DFT results

Cd2ZnS2Se in P3m1, no. 156 was studied in Stillinger-Weber (force field), where its bulk modulus K equals 70 GPa. Within GGA-PBEsol, LaNiAl2 in Cmmm, no. 65 is found to have a bulk modulus K of 87 GPa. SnC in P63mc was studied in PET-OMat-S (machine-learned potential), where its bulk modulus K equals 120 GPa. Within DFT-LDA, Al2PAs in P3m1 is found to have a bulk modulus K of 82 GPa. Within r²SCAN+D3(BJ)-ATM, In4Bi3Sb in P-43m, no. 215 is found to have a bulk modulus K of 39 GPa. Within PET-OMAD-S+D3(BJ) (machine-learned potential), SnGeS2Se2 in Pm, no. 6 is found to have a bulk modulus K of 48 GPa. Within PET-OMat-S (machine-learned potential), TiCo2NiSi2 in Pmc21, no. 26 is found to have a bulk modulus K of 155 GPa. Al2SeS in R3m was studied in SevenNet-0+D3(BJ) (machine-learned potential), where its bulk modulus K equals 20 GPa. Within r²SCAN, zinc blende SiGe in F-43m, no. 216 is found to have a bulk modulus K of 85 GPa. AuCu3-type LaPd3 was studied in GGA-PBEsol, where its bulk modulus K equals 131 GPa. Within PET-OMat-S (machine-learned potential), CaTl2Si2 in P4mm, no. 99 is found to have a bulk modulus K of 37 GPa. PNbAs2I2 in Imm2, no. 44 was studied in PET-OMAD-S (machine-learned potential), where its bulk modulus K equals 20 GPa.